Simulation summary

Calculations on PbSn₂S₂Se (Cmc2₁) with LDA yield a computed direct band gap of 0.393 eV.
With HSE06, we obtain for the In₂Ga₃As₂Sb₃ (100) surface (Imm2) (d_slab = 8.6 Å) a computed direct band gap of 1.000 eV.
Calculations on the Tl₄InI₅ (010) surface (Immm) (d_slab = 10.3 Å) with HSE06 yield a computed direct band gap of 2.837 eV.
With HSE06, we obtain for a (100)-oriented film of Ba₂MgAsSb (~10 Å thick, indexed on the ordered crystal's axes, outermost Ba replaced by Ca) a computed direct band gap of 1.387 eV.
With HSE12s+SOC, we obtain for In2Ga2AlAs5 (I-4m2) a computed direct band gap of 1.057 eV.
Calculations on SrCaHgAs₂ (Cmc2₁) with PBEsol yield a computed direct band gap of 0.170 eV.
Calculations on the (100) surface of In4AlSb5 (I-4m2) (4.6 Å film) with HISS yield a computed direct band gap of 1.810 eV.
Calculations on a (001)-oriented film of ZnWO₄ (t_film ≈ 8 Å, surface ∥ parent {101}_tet, Se replacing the outermost O) with HSE06 yield a computed direct band gap of 1.094 eV.